{"formula": "the reaction AlH3(N(CH3)3)* → AlH3* + N(CH3)3* on Ir(111) precovered with 1.9 hfac per nm²", "case": "1.61 nm² cell, hfac: hexafluoroacetylacetonate", "xc": "RPBE//rev-vdW-DF2", "remark": "the barrier may be too high, as the path starts above the reactants' lowest state; only an estimate, as no saddle converged; the clean surface's value is doubtful; the clean surface's cell may differ in width; further bonds break past the saddle", "change in transition-state energy from the clean surface, with both energies relative to the gas [eV]": 1.14}
{"formula": "reaction Ru(C2H5)Cp(CO)2* → Ru(C2H5)(CO)2* + (Cp)* on Ru(0001) precovered with 5.0 O per nm²", "case": "cell cross-section 1.59 nm^2", "xc": "RPBE//rev-vdW-DF2", "remark": "the barrier may be too high, as the path starts above the reactants' lowest state; DFT didn't follow the whole path; the clean surface's value is doubtful", "change in transition-state energy from the clean surface, with both energies relative to the gas [eV]": 1.14}